Simulation summary

MoPd4 (R-3m) by r²SCAN -> formation energy -0.02 eV/atom
Sr2Te (R-3m, No. 166) by vdW-DF3-opt2 -> formation energy -1.07 eV/atom
K2ZnTe2 (Ibam) by HSE06+D3 -> formation energy -1.00 eV/atom
Ag2CdGeTe3Se (P1, No. 1) by r²SCAN -> formation energy -0.25 eV/atom